{"formula": "2H-tungsten diselenide", "case": "substitutional Ta on the W site next to a Se vacancy (TaW–VSe), 2H polytype, at the measured lattice, charge -1, atom: Se with 2 W at 2.50 Å and 1 Ta at 2.54 Å, 2.5 Å from the defect", "xc": "r2SCAN", "Se Bader charge q (ground state) [e]": -0.62, "Δq_Bader(Se) relative to the pristine bulk [e]": -0.08}